First-principles data

OPbSnSr$_2$ (space group P4/mmm); r2SCAN+rVV10 (remark: doubtful: it includes the strain energy of another functional's geometry); energy relative to the composition-weighted average of Sr$_3$SnO and Pb$_3$SnO in their Pm$\bar{3}$m forms: -78.00 meV atom⁻¹